Computed values

Crystal  System  Method  Remark  Bader charge of O (ground state) [e]  Bader charge of O (with the core hole, counting its charge) [e]
bare β-Ga2O3(010)  surface O atom (bonded to Ga, and to Ta of the adsorbate; level with the adsorbate-free surface's top heavy atom) beside reacted TaCl5 (split into Cl4Ta (on Ga and O) and Cl (on Ga)), coverage 0.73 per nm²  r2SCAN on r2SCAN+rVV10 geometries  the surface is metastable, as it has a lower form; other products may be lower  -1.16  -0.74